Ga3AlAs2PSb (space group Pm) by PET-OMAD-S (machine-learned potential) -> formation enthalpy -0.28 eV/atom
orthorhombic In4Al4Sb7As (space group Fmm2) by PET-OMAD-S (machine-learned potential) -> Voigt–Reuss–Hill shear modulus 23.45 GPa, E_Hill 60.37 GPa, highest phonon frequency at q = 0 for the cell used in the calculation 308.9 1/cm, mixing energy relative to In8Sb7As and Al8Sb7As in the Fmm2 structure 8.744 meV atom⁻¹, VRH Poisson's ratio 0.287, Vickers hardness (empirical model) 3.541 GPa
Sc2Pb (space group P63/mmc), (10-10) surface, 13.3 Å film by DFT-PBE -> work function φ 3.52 eV
orthorhombic SiPBr (space group Ima2), S incorporated on the Br sublattice, substitution level 1/10 by PBE+D3(BJ) -> net magnetic moment of the simulation cell (spin only) 1 μB, maximum local spin moment 0.201 μB
thallium iodide, two-dimensional (2D) nanosheet by hybrid DFT (HSE06) -> CBM depth below vacuum 2.33 eV
orthorhombic Cu5Pt(010) slab (space group Cmmm), film thickness 16.1 Å by DFT (r2SCAN) -> mean NN distance 2.543 Å, film thickness measured between the outermost atomic centers 14.37 Å, minimum interatomic distance 2.512 Å
monoclinic GaIn3Sc3N7 (space group Cm) by hybrid DFT (HSE06) -> calculated widest band gap in the vicinity of the Fermi level 1.693 eV, calculated energy gap between occupied and unoccupied states 1.693 eV
CsRbSnI6 (space group F-43m) by MACE-MPA-0 (machine-learned potential) -> formation enthalpy -1.07 eV/atom